Crystal	Symmetry	System	Functional	Remark	Result
triclinic RuP4	-	neutral P vacancy defect (site 6 of 6), 30-atom cell	GGA-PBE	doubtful	total spin magnetic moment of the cell 0.326 μ_B; highest spin magnetic moment among all atomic sites 0.066 μ_B
orthorhombic CaCl2	Pnnm	Sb substituting for Ca, 25% Sb	r²SCAN	-	total spin magnetic moment of the cell 1 μ_B; highest spin magnetic moment among all atomic sites 0.398 μ_B
HfZrN2Cl2	-	neutral Hf vacancy defect in a sheet, 24-atom cell	GGA-PBEsol	-	total spin magnetic moment of the cell 2 μ_B; highest spin magnetic moment among all atomic sites 0.170 μ_B
SiC	I-4m2, tetragonal	neutral Si vacancy defect, under +1% of biaxial strain in the (001) plane, 32-atom cell	SCAN	-	total spin magnetic moment of the cell 2.002 μ_B; highest spin magnetic moment among all atomic sites 0.158 μ_B
Al3P2As	P1	neutral Al interstitial, 24-atom cell	WC	doubtful	total spin magnetic moment of the cell 0.000 μ_B; highest spin magnetic moment among all atomic sites 0.000 μ_B
SnGe2O6	C2/c, monoclinic	Bi incorporated on the Sn sublattice, 1 in 4	GGA-PBEsol	-	total spin magnetic moment of the cell 0.926 μ_B; highest spin magnetic moment among all atomic sites 0.156 μ_B
CoNi3Al4	Im-3m, cubic	Si incorporated on the Al sublattice, 1 in 16	GGA-PBEsol	doubtful	total spin magnetic moment of the cell 2.119 μ_B
CsICl2	R-3m	S substituting for I, 1 in 8	GGA-PBEsol	-	total spin magnetic moment of the cell 1 μ_B; highest spin magnetic moment among all atomic sites 0.361 μ_B
MoWSe4	P-6m2, hexagonal	neutral interstitial H atom, 24-atom cell	HSE03	doubtful	total spin magnetic moment of the cell 0.500 μ_B; highest spin magnetic moment among all atomic sites 0.127 μ_B
ScGaN2	R-3m, rhombohedral	neutral Sc vacancy defect, 28-atom cell	GGA-PBE	doubtful	total spin magnetic moment of the cell 0.249 μ_B; highest spin magnetic moment among all atomic sites 0.027 μ_B
MnAlO3	P-1, triclinic	neutral Al vacancy defect, 30-atom cell	r²SCAN	-	total spin magnetic moment of the cell 1 μ_B; highest spin magnetic moment among all atomic sites 3.167 μ_B
NaBiF6	Fm-3m, cubic	neutral Bi vacancy defect, 32-atom cell	GGA-PBEsol	doubtful	total spin magnetic moment of the cell 5 μ_B
beta-BiI	C2/m, monoclinic	S incorporated on the I sublattice (site 2 of 2), 1 in 12	HSE	doubtful	total spin magnetic moment of the cell 1 μ_B
Cd3S2Se	Cm	neutral Cd vacancy (site 5 of 6), 36-atom cell	WC	doubtful: the moment doesn't fit the electron count, so bands are partly filled on this k-mesh	total spin magnetic moment of the cell 0.989 μ_B; highest spin magnetic moment among all atomic sites 0.231 μ_B
CsHgF3	P4/mmm	neutral Hg vacancy, under -1.2% of biaxial strain in the (001) plane, 30-atom cell	DFT-LDA	doubtful: the moment doesn't fit the electron count, so bands are partly filled on this k-mesh	total spin magnetic moment of the cell 0.705 μ_B; highest spin magnetic moment among all atomic sites 0.069 μ_B
Cu2GaInO4	P-3m1, trigonal	neutral Ga vacancy defect, 32-atom cell	PW91	-	total spin magnetic moment of the cell 3 μ_B; highest spin magnetic moment among all atomic sites 0.215 μ_B
Li2VAlO4	Pmmn	neutral Li-on-V antisite, 32-atom cell	WC	-	total spin magnetic moment of the cell 4 μ_B; highest spin magnetic moment among all atomic sites 1.335 μ_B
2H-AgCoO2	-	Ge incorporated on the Co sublattice, 1 in 8	r2SCANh	doubtful	total spin magnetic moment of the cell 0.500 μ_B; highest spin magnetic moment among all atomic sites 0.147 μ_B
GeSiO4	C2221, orthorhombic	neutral Si vacancy defect, 24-atom cell	PBE+D3(BJ)	-	total spin magnetic moment of the cell 4 μ_B; highest spin magnetic moment among all atomic sites 0.971 μ_B
half-Heusler TiCoSb	-	neutral Ti antisite on the Sb site, 24-atom cell	r²SCAN	doubtful	total spin magnetic moment of the cell 1 μ_B
wurtzite CdSe	-	neutral Cd vacancy defect, 36-atom cell	r²SCAN	doubtful: the moment doesn't fit the electron count, so bands are partly filled on this k-mesh	total spin magnetic moment of the cell 1.248 μ_B; highest spin magnetic moment among all atomic sites 0.163 μ_B
alpha-CaH2	-	Cu incorporated on the Ca sublattice, 1 in 8	optB86b-vdW	doubtful: the moment doesn't fit the electron count, so bands are partly filled on this k-mesh	total spin magnetic moment of the cell 0.899 μ_B; highest spin magnetic moment among all atomic sites 0.273 μ_B
Ca3PCl3	Pm-3m, cubic	C incorporated on the P sublattice, 1 in 4	GGA-PBEsol	doubtful: the moment doesn't fit the electron count, so bands are partly filled on this k-mesh	total spin magnetic moment of the cell 0.783 μ_B; highest spin magnetic moment among all atomic sites 0.516 μ_B
Al6As2PSb3	P31m	neutral P-on-Al antisite (next to 1 As and 3 Sb), 36-atom cell	GGA-PBEsol	doubtful	total spin magnetic moment of the cell 0.235 μ_B; highest spin magnetic moment among all atomic sites 0.025 μ_B